DFT results

cubic diamond (carbon), complex formed by a substitutional Al dopant and a substitutional N dopant (AlC–NC), lowest-energy structure taken separately for each charge; r²SCAN; defect relaxation volume in charge state +1 at EF = E_VBM 9.6 Å3; relaxation volume in charge state +1 with the Fermi level at the conduction band minimum 10.4 Å3; lowest (most negative or least positive) strain derivative of the formation energy among defect orientations, (001) biaxial tension, charge state +1, Fermi level at the valence band maximum -520 meV/%; upper bound over defect orientations of the formation energy change per unit tensile biaxial strain in the (001) plane, charge +1, Fermi level at VBM -462 meV/%; rate of change of the formation energy with uniaxial-stress tensile strain along [110], q = +1, Fermi energy at the valence band edge, lowest value over orientations -277 meV/%; max. dE_f/dε over orientations (uniaxial stress ∥ [110], tensile ε > 0, q = +1, EF = E_VBM) -211 meV/%
zinc-blende ZnS (space group F-43m), vacancy of S next to a vacancy of Zn, in its lowest form at each charge; DD-r2SCAN (remark: not checked against measurements); defect relaxation volume in charge state -2 at EF = E_VBM -29.7 Å3; relaxation volume in charge state -2 with the Fermi level at the conduction band minimum -49.5 Å3; formation energy shift per percent of tensile biaxial (001) strain, q = -2, at EF = EV 119 meV/%; rate of change of the formation energy with uniaxial-stress tensile strain along [110], q = -2, Fermi energy at the valence band edge, lowest value over orientations 38 meV/%; max. dE_f/dε over orientations (uniaxial stress ∥ [110], tensile ε > 0, q = -2, EF = E_VBM) 83 meV/%
β-gallium(III) oxide, complex formed by Fe on the Ga site and Sn on the Ga site (FeGa–SnGa), lowest-energy structure taken separately for each charge; r²SCAN (remark: not checked against measurements); defect relaxation volume in charge state +1 at EF = E_VBM 8.1 Å3; relaxation volume in charge state +1 with the Fermi level at the conduction band minimum 15.3 Å3
alpha-quartz SiO2 (space group P3221), C on Si's site next to Sn on Si's site, in its lowest form at each charge; DD-r2SCAN (remark: not checked against measurements); defect relaxation volume in charge state +1 at EF = E_VBM -1.2 Å3; relaxation volume in charge state +1 with the Fermi level at the conduction band minimum 19.5 Å3
α-aluminum oxide, complex formed by Y on the Al site and Y on the Al site (YAl–YAl), lowest-energy structure taken separately for each charge; HSE06 (remark: not checked against measurements); defect relaxation volume in charge state +1 at EF = E_VBM 25.4 Å3; relaxation volume in charge state +1 with the Fermi level at the conduction band minimum 33.6 Å3
germanium, complex formed by a substitutional Sb dopant and a lattice vacancy (SbGe–VGe), lowest-energy structure taken separately for each charge; r²SCAN; defect relaxation volume in charge state -2 at EF = E_VBM -8.6 Å3; relaxation volume in charge state -2 with the Fermi level at the conduction band minimum -23.5 Å3; lowest (most negative or least positive) strain derivative of the formation energy among defect orientations, (001) biaxial tension, charge state -2, Fermi level at the valence band maximum 32 meV/%; upper bound over defect orientations of the formation energy change per unit tensile biaxial strain in the (001) plane, charge -2, Fermi level at VBM 87 meV/%; rate of change of the formation energy with uniaxial-stress tensile strain along [110], q = -2, Fermi energy at the valence band edge, lowest value over orientations 5 meV/%; max. dE_f/dε over orientations (uniaxial stress ∥ [110], tensile ε > 0, q = -2, EF = E_VBM) 81 meV/%
4H-silicon carbide, complex formed by Mg on the Si site and Mg on the Si site (MgSi–MgSi), lowest-energy structure taken separately for each charge; HSE06 (remark: the spin is unsure; not checked against measurements); V_rel (q = 0) 15.0 Å3; slope of the defect formation energy versus biaxial strain in the (001) plane (tensile positive) for charge state 0 -431 meV/%; strain derivative of the defect formation energy for uniaxial stress along [100] (tensile strain positive), charge state 0, minimum over defect orientations -200 meV/%; strain sensitivity of the defect formation energy under [100] uniaxial tensile stress, signed maximum over orientations (q = 0) -156 meV/%
wurtzite AlN (space group P63mc), Ga on Al's site next to interstitial N, in its lowest form at each charge; HSE06 (remark: not checked against measurements); defect relaxation volume in charge state +1 at EF = E_VBM 13.5 Å3; relaxation volume in charge state +1 with the Fermi level at the conduction band minimum 20.5 Å3; formation energy shift per percent of tensile biaxial (001) strain, q = +1, at EF = EV -160 meV/%; rate of change of the formation energy with uniaxial-stress tensile strain along [100], q = +1, Fermi energy at the valence band edge, lowest value over orientations -77 meV/%; max. dE_f/dε over orientations (uniaxial stress ∥ [100], tensile ε > 0, q = +1, EF = E_VBM) -16 meV/%
zinc-blende GaAs (space group F-43m), Cd on Ga's site, in its lowest form at each charge; r²SCAN; defect relaxation volume in charge state -1 at EF = E_VBM 9.4 Å3; relaxation volume in charge state -1 with the Fermi level at the conduction band minimum -8.3 Å3; formation energy shift per percent of tensile biaxial (001) strain, q = -1, at EF = EV -49 meV/%; rate of change of formation energy with axial tensile strain, stress applied along [110] only, charge -1, electron chemical potential at the valence band maximum -24 meV/%
AuAl (space group P21/m), N at a vacancy of Au near Au on Al's site, replacing one 2e Al atom whose nearest neighbor is Au at 2.61 Å, cell with β = 92°; r²SCAN (remark: may depend on the cell's size); ΔV_rel, 240-site supercell 0.5 Å3; distance from the point-defect atom to the closest aluminum atom 1.85 angstrom; QTAIM charge of the N defect atom -2.55 e
monoclinic hafnia, complex formed by F on the O site and Sc on the Hf site (FO–ScHf), lowest-energy structure taken separately for each charge; HSEsol (remark: not checked against measurements); defect relaxation volume in charge state +1 at EF = E_VBM -0.5 Å3; relaxation volume in charge state +1 with the Fermi level at the conduction band minimum 1.4 Å3
hafnon (hafnium orthosilicate), complex formed by La on the Hf site and P on the Si site (LaHf–PSi), lowest-energy structure taken separately for each charge; DD-r2SCAN (remark: not checked against measurements); V_rel (q = 0) 15.8 Å3; slope of the defect formation energy versus biaxial strain in the (001) plane (tensile positive) for charge state 0 -387 meV/%; strain derivative of the defect formation energy for uniaxial stress along [100] (tensile strain positive), charge state 0, minimum over defect orientations -185 meV/%; strain sensitivity of the defect formation energy under [100] uniaxial tensile stress, signed maximum over orientations (q = 0) -182 meV/%
cubic Y2O3 (space group Ia-3), F on O's site next to Hf on Y's site, in its lowest form at each charge; HSE06 (remark: not checked against measurements); V_rel (q = 0) -2.3 Å3; min. slope of formation energy vs. (001) biaxial tensile strain across orientational variants of the defect, charge 0 -3 meV/%; max. slope of formation energy vs. (001) biaxial tensile strain across orientational variants of the defect, charge 0 35 meV/%; strain derivative of the defect formation energy for uniaxial stress along [110] (tensile strain positive), charge state 0, minimum over defect orientations -5 meV/%; strain sensitivity of the defect formation energy under [110] uniaxial tensile stress, signed maximum over orientations (q = 0) 33 meV/%
rutile germania (space group P4_2/mnm), complex formed by Al on the Ge site and an O vacancy defect (AlGe–VO), lowest-energy structure taken separately for each charge; HSE06 (remark: not checked against measurements); defect relaxation volume in charge state -1 at EF = E_VBM 1.9 Å3; relaxation volume in charge state -1 with the Fermi level at the conduction band minimum -6.6 Å3; formation energy shift per percent of tensile biaxial (001) strain, q = -1, at EF = EV -131 meV/%; rate of change of formation energy with axial tensile strain, stress applied along [100] only, charge -1, electron chemical potential at the valence band maximum -36 meV/%
gallium(III) nitride, complex formed by Ca on the Ga site and a Ga self-interstitial (Ca_Ga–Ga_i), lowest-energy structure taken separately for each charge; DD-r2SCAN (remark: not checked against measurements); defect relaxation volume in charge state +2 at EF = E_VBM 20.9 Å3; relaxation volume in charge state +2 with the Fermi level at the conduction band minimum 33.0 Å3; formation energy shift per percent of tensile biaxial (001) strain, q = +2, at EF = EV -424 meV/%; rate of change of the formation energy with uniaxial-stress tensile strain along [100], q = +2, Fermi energy at the valence band edge, lowest value over orientations -144 meV/%; max. dE_f/dε over orientations (uniaxial stress ∥ [100], tensile ε > 0, q = +2, EF = E_VBM) -140 meV/%
C-type scandia, complex formed by Zr on the Sc site and an O vacancy defect (ZrSc–VO), lowest-energy structure taken separately for each charge; DD-r2SCAN (remark: not checked against measurements); V_rel (q = 0) 1.9 Å3